DFT results

Calculations on V_Sr⁰ (8-fold site) in intermetallic Sr₅Ga₂Sn (Fmmm) (32-atom supercell, referenced to the pure elements) with r²SCAN yield a formation energy of 1.53 eV.